Simulation summary

## hafnium zirconate (P2_1, No. 4), interstitial Pd atom, an ordered alloy
r2SCAN results
distance from the Pd atom to its nearest neighbour, O (charge +4): 1.95 Å
distance from the Pd atom to its nearest neighbour, O (charge +3): 1.95 Å
distance from the Pd atom to its nearest neighbour, O (charge +1): 2.04 Å
distance from the Pd atom to its nearest neighbour, O (charge 0): 2.14 Å
distance from the Pd atom to its nearest neighbour, O (charge -2): 2.39 Å
distance from the Pd atom to its nearest neighbour, Zr (charge -3): 2.37 Å